Computed values

1. amorphous gallium-zinc oxide (1:2 Ga:Zn), Zn atom (bonded to 4 O at 1.89 to 2.02 Å) (the lower in coupling of 2 such), defect-free, melt-quenched sample 7: r2SCAN with semicore states (remark: such values missed their lab check; a learned potential made the glass) ⁶⁷Zn quadrupolar coupling constant C_Q -20.0 MHz
2. amorphous gallium-zinc oxide (1:5 Ga:Zn), Zn atom (bonded to 4 O; 2.58 Å from the defect) at interstitial H (charge +1; as a hydroxyl; nearest metals Zn at 2.4 Å, Zn at 2.4 Å, Zn at 2.5 Å, Zn at 2.6 Å and Zn at 2.8 Å): DFT (r2SCAN) (remark: such values missed their lab check; a learned potential made the glass; includes a lasting rearrangement of the glass) ⁶⁷Zn quadrupolar coupling constant C_Q -16.7 MHz, asymmetry parameter of the nuclear quadrupole interaction 0.72
3. amorphous Ga-Zn oxide (Ga:Zn = 1:1), Zn atom (bonded to 4 O and 1 H; to 4 O without the defect; 2.11 Å from the defect) at interstitial H (charge -1; as H on metal; nearest metals Ga at 1.5 Å, Zn at 2.1 Å, Ga at 2.7 Å, Zn at 2.9 Å and Ga at 3.1 Å): DFT (r2SCAN) (remark: such values missed their lab check; a learned potential made the glass; usually not the lowest form at this charge; includes a lasting rearrangement of the glass) ⁶⁷Zn quadrupolar coupling constant C_Q -23.8 MHz, asymmetry parameter of the nuclear quadrupole interaction 0.68
4. amorphous indium-zinc oxide (1:5 In:Zn), Zn atom (bonded to 4 O; to 5 O without the defect; 2.38 Å from the defect) at an O vacancy holding one H (charge +1; as H on metal; the missing O was bonded to 1 In and 3 Zn; nearest metals Zn at 2.1 Å, Zn at 2.2 Å, Zn at 2.4 Å, In at 2.4 Å and Zn at 3.1 Å): HSE06 on r2SCAN geometries (remark: such values missed their lab check; a learned potential made the glass) ⁶⁷Zn quadrupolar coupling constant C_Q 34.8 MHz
5. amorphous In-Zn oxide (In:Zn = 1:2), Zn atom (bonded to 4 O; 3.91 Å from the defect) at an O vacancy (charge 0; the missing O was bonded to 4 Zn; nearest metals Zn at 1.4 Å, Zn at 1.6 Å, Zn at 1.7 Å, Zn at 2.3 Å and Zn at 3.1 Å): LAK on r2SCAN geometries (remark: such values missed their lab check; a learned potential made the glass) ⁶⁷Zn quadrupolar coupling constant C_Q 17.0 MHz
6. amorphous In-Zn oxide (In:Zn = 1:3), Zn atom (bonded to 4 O; 2.67 Å from the defect) at an O vacancy with one H 3.2 Å away (charge -1; as H on metal; the missing O was bonded to 4 Zn; the metals nearest to the vacant site are Zn at 1.5 Å, Zn at 1.6 Å, Zn at 2.0 Å, Zn at 2.7 Å and Zn at 3.2 Å): HSE06 on r2SCAN geometries (remark: such values missed their lab check; a learned potential made the glass; it may ionize in a larger cell; metals trap two of the electrons, and in HSE06 such forms are almost never as stable as charge +1) ⁶⁷Zn quadrupolar coupling constant C_Q 30.7 MHz
7. a-In–Ga–Zn–O with cation ratio In:Ga:Zn = 2:1:3, Zn atom (bonded to 4 O; 3.88 Å from the defect) at an O vacancy (charge 0; the missing O was bonded to 1 Ga and 2 Zn; nearest metals Ga at 1.4 Å, Zn at 1.5 Å, Zn at 2.1 Å, Zn at 3.1 Å and In at 3.5 Å): HSE06 on r2SCAN geometries (remark: such values missed their lab check; a learned potential made the glass) ⁶⁷Zn quadrupolar coupling constant C_Q 13.9 MHz
8. amorphous gallium-zinc oxide (2:1 Ga:Zn), Zn atom (bonded to 4 O at 1.90 to 2.06 Å), defect-free, melt-quenched sample 3: r2SCAN with semicore states (remark: such values missed their lab check; a learned potential made the glass; the sign means little, as η is near 1) ⁶⁷Zn quadrupolar coupling constant C_Q 20.2 MHz
9. amorphous indium-zinc oxide (2:1 In:Zn), Zn atom (bonded to 4 O; 1.88 Å from the defect) at an O vacancy (charge +2; the missing O was bonded to 1 In and 3 Zn; nearest metals Zn at 1.9 Å, Zn at 2.3 Å, Zn at 2.4 Å, In at 2.5 Å and In at 3.3 Å): DFT (r2SCAN) (remark: such values missed their lab check; a learned potential made the glass) ⁶⁷Zn quadrupolar coupling constant C_Q 22.6 MHz, asymmetry parameter of the nuclear quadrupole interaction 0.52
10. a-In–Ga–Zn–O with cation ratio In:Ga:Zn = 1:3:2, Zn atom (bonded to 4 O at 1.94 to 2.10 Å), defect-free, melt-quenched sample 6: LAK on r2SCAN geometries (remark: such values missed their lab check; a learned potential made the glass) ⁶⁷Zn quadrupolar coupling constant C_Q 36.2 MHz
11. a-In–Ga–Zn–O with cation ratio In:Ga:Zn = 1:4:1, Zn atom (bonded to 4 O at 1.94 to 2.10 Å), defect-free, melt-quenched sample 8: r2SCAN with semicore states (remark: such values missed their lab check; a learned potential made the glass) ⁶⁷Zn quadrupolar coupling constant C_Q 22.2 MHz
12. a-In–Ga–Zn–O with cation ratio In:Ga:Zn = 1:1:2, Zn atom (bonded to 4 O at 1.91 to 2.06 Å) (the higher in coupling of 2 such), defect-free, melt-quenched sample 7: LAK on r2SCAN geometries (remark: such values missed their lab check; a learned potential made the glass) ⁶⁷Zn quadrupolar coupling constant C_Q 31.7 MHz